r2SCAN meta-GGA gives Ru3Cr(10-10) surface [P63/mmc] (11.5 Å thick layer) (remark: doubtful: the cells may be in different spin or electronic states, so their differences needn't come from the stated change) a work function of 4.7 eV.
HSE06 hybrid DFT predicts that Ga3NiLa(100) surface [I-4m2] (8.4 Å thick layer) has a work function of 3.7 eV.
r2SCAN meta-GGA gives Al2NiTa(110) surface [P4/mmm] (6.0 Å thick layer) a work function of 4.5 eV.
HSE06 hybrid DFT gives W5V4(001) surface [C2/m] (6.5 Å thick layer) a work function of 3.5 eV.
HSE03 gives the (010) surface of Ba2AuCu [Amm2] (11.3 Å film) a work function of 2.8 eV.
r2SCAN meta-GGA predicts that CoRh2Ru(11-20) surface [R-3m] (7.9 Å thick layer) (remark: doubtful) has a work function of 4.3 eV.
vdW-DF3-opt2 gives MoV11(001) surface [Immm] (12.6 Å thick layer) a work function of 4.9 eV.
r2SCAN meta-GGA predicts that NbHfCS(11-20) surface [P-6m2] (8.3 Å thick layer) has a work function of 3.7 eV.
r2SCAN+rVV10 predicts that the (010) surface of ScNb2B4 [Immm] (6.7 Å film) has a work function of 4.3 eV.
SOGGA gives In5ZnLa6(100) surface [Cmmm] (8.2 Å thick layer) a work function of 3.3 eV.
r2SCAN meta-GGA gives the (110) surface of Ti3S [Cmcm] (9.4 Å film) a work function of 3.3 eV.
HSE06 hybrid DFT gives IrLaMgSi2(100) surface [I-4m2] (8.2 Å thick layer) a work function of 3.6 eV.
DFT (PBEsol) predicts that a two-dimensional crystal of TiHfS2Se2 has a work function of 5.4 eV.
TM predicts that a (10-11) film of MgZr2 (about 14 Å thick, with Cd for the outermost Mg) has a work function of 4.0 eV.
HSEsol predicts that Ni4PdCo(11-20) surface [P3m1] (6.3 Å thick layer) (remark: doubtful: the run may have ended in a false, metastable or unconverged electronic or spin state) has a work function of 4.3 eV.
HISS predicts that Rh2LaP2(100) surface [P4/nmm] (10.4 Å thick layer) (remark: doubtful) has a work function of 4.0 eV.
DFT (PBEsol) predicts that H2V2O5(100) surface [C2/m] (11.9 Å thick layer) has a work function of 5.0 eV.
HSE06 hybrid DFT gives Zr4ScN4(001) surface [I4/m] (4.5 Å thick layer) a work function of 2.4 eV.
r2SCAN+rVV10 gives Ag4Au5Ge(101) surface [P4/mmm] (11.4 Å thick layer) a work function of 4.7 eV.
HSE06+D3(BJ) predicts that a sheet of TaW2S4Se2 [Cm] (1 layer) (remark: doubtful) has a work function of 5.5 eV.
r2SCAN+SOC predicts that the (110) surface of Hf3RuPd2 [P4/mmm] (4.5 Å film) has a work function of 3.8 eV.
r2SCAN meta-GGA predicts that Pd3Ta(100) surface [P21/m] (9.5 Å thick layer) has a work function of 4.8 eV.
rMS-RPBEl gives Al2PtBa(001) surface [Cmcm] (7.3 Å thick layer) a work function of 3.2 eV.
r2SCAN meta-GGA gives Al3AgNi2(110) surface [P4/mmm] (10.2 Å thick layer) a work function of 4.7 eV.